First-principles data

[r2SCAN+rVV10] tetragonal InHg₂AgSe₄(001) surface (No. 121): surface energy = 0.24 J/m2
[r2SCAN] monoclinic Al₂Ca₃N₄ (No. 15): bulk modulus = 121 GPa
[r2SCAN] cubic Ni₇O₈ (No. 225): shear modulus = 95 GPa, Young's modulus = 244 GPa
[r2SCAN+U] orthorhombic manganese selenite (MnSeO₃) (No. 62): theoretical least direct gap = 3.80 eV, theoretical band gap with spin-orbit coupling = 3.72 eV
[r2SCAN] tetragonal molybdenum iron boride (Mo₂FeB₂) (No. 127): density = 8.50 g/cm³, energy above competing phases = -35 meV/atom, cohesive energy = 6.10 eV/atom, states at Fermi level = 0.38 per eV per atom; vs measured: density 8.441 g/cm³
[AFQMC on the volume (with the RPA's size correction)] B3 beryllium telluride: bulk modulus by AFQMC = 61.4 GPa, volume by AFQMC = 22.30 Å³ per atom, correction by AFQMC to the volume = -1.5 %; vs measured: bulk modulus 66.8 GPa
[r2SCAN+rVV10] Rb2K2OBr2 (I4/mmm): density = 3.13 g/cm³, energy above competing phases = -6 meV/atom, cohesive energy = 2.99 eV/atom
[r2SCAN] TmPt2B (P6222), (11-20) surface: surface energy = 1.80 J/m2